* Co2MnGe0.75Ga0.25 (Fm-3m, #225), chemically disordered alloy: r2SCAN average nearest-neighbor distance d(Co–Ge) 2.46 Å, average nearest-neighbor distance d(Co–Ga) 2.48 Å
* (Ni0.875Mg0.125)2V2O7 (P2_1/c, #14), chemically disordered alloy: r2SCAN+U average nearest-neighbor distance d(Ni–O) 2.05 Å, average nearest-neighbor distance d(Mg–O) 2.07 Å
* CaCu3MnTi3O12 (Im-3, #204), chemically disordered alloy: r2SCAN+U average nearest-neighbor distance d(Mn–O) 1.91 Å, average nearest-neighbor distance d(Ti–O) 1.96 Å
* Sr2V0.75Sn0.25O4 (I4/mmm), random alloy: r2SCAN+U average nearest-neighbor distance d(V–O) 1.94 Å, average nearest-neighbor distance d(Sn–O) 2.03 Å
* ZnSn0.875Ge0.125As2 (I-42d, #122), chemically disordered alloy: r2SCAN+rVV10 average nearest-neighbor distance d(Sn–As) 2.61 Å, average nearest-neighbor distance d(Ge–As) 2.46 Å
* BaZr0.762Ti0.238O3 (Pm-3m, #221), chemically disordered alloy: r2SCAN average nearest-neighbor distance d(Zr–O) 2.10 Å, average nearest-neighbor distance d(Ti–O) 2.02 Å
* Ni2Si0.5Ge0.5O4 (Fd-3m), random alloy: r2SCAN+U average nearest-neighbor distance d(Si–O) 1.66 Å, average nearest-neighbor distance d(Ge–O) 1.78 Å
* Pb0.756Ca0.244Se (Fm-3m), random alloy: r2SCAN+rVV10 average nearest-neighbor distance d(Pb–Se) 3.07 Å, average nearest-neighbor distance d(Ca–Se) 2.99 Å
* GdTa0.375Nb0.625O4 (C2/c), random alloy: r2SCAN average nearest-neighbor distance d(Ta–O) 1.90 Å, average nearest-neighbor distance d(Nb–O) 1.89 Å
* MnAlGa (50% Ga) (P4/mmm, #123), chemically disordered alloy: r2SCAN average nearest-neighbor distance d(Mn–Al) 2.68 Å, average nearest-neighbor distance d(Mn–Ga) 2.67 Å, mean separation between nearest-neighbor aluminum atoms 2.77 Å, average nearest-neighbor distance d(Al–Ga) 2.77 Å, mean separation between nearest-neighbor gallium atoms 2.80 Å
* Ca0.5Sr0.5MoO4 (I4_1/a, #88), chemically disordered alloy: r2SCAN average nearest-neighbor distance d(Ca–O) 2.49 Å, average nearest-neighbor distance d(Sr–O) 2.57 Å
* ScSbAs (76.7% As) (Fm-3m, #225), chemically disordered alloy: r2SCAN+rVV10 average nearest-neighbor distance d(Sc–Sb) 2.86 Å, average nearest-neighbor distance d(Sc–As) 2.75 Å